Simulation summary

* TlYbBr3 (Pm-3m), cell parameters taken from CsYbBr3: hybrid DFT (HSE06) (remark: 4f levels left out) calculated lowest direct bandgap 4.757 eV, arithmetic mean of the Voigt and Reuss shear moduli 10.39 GPa, Young's modulus (Voigt–Reuss–Hill average) 26.58 GPa, elastic stiffness coefficient c11 46.49 GPa, elastic stiffness coefficient c12 6.87 GPa, elastic stiffness coefficient c44 6.54 GPa
* V2CSb (P6_3/mmc), cell parameters taken from Ti2CSb: rev-vdW-DF2 density of states N(E) averaged over approximately E_F ± 0.2 eV 0.999 states/eV per atom